Simulation summary

rutile stannic oxide [P4₂/mnm, tetragonal], substitutional P impurity at the O site (PO), spin state with total moment 1 μB for defect charge +4 and 0 μB for defect charge +3 / DD-r2SCAN (remark: it has rearranged away from the named sites; one charge is never the lowest (negative U); the same atoms are lower as another defect; an unsure charge correction; such barriers missed their lab check, and real ones can be far lower) / ΔE_b for hole capture, q = +3 (classical, from potential energy curves along the configuration coordinate): 1.87 eV
monoclinic hafnia, Si–C complex (SiHf–CO), O site type: 4 × Hf at mean 2.20 Å, spin polarization 0 μB at q = +2 and 1 μB at q = +1, metastable minimum used for q = +2 / HSE06 (remark: it has rearranged away from the named sites; one charge is never the lowest (negative U); the host also self-traps holes; such barriers missed their lab check, and real ones can be far lower) / ΔE_b for hole capture, q = +1 (classical, from potential energy curves along the configuration coordinate): 0.29 eV / Marcus barrier for hole capture in charge state +1: 0.26 eV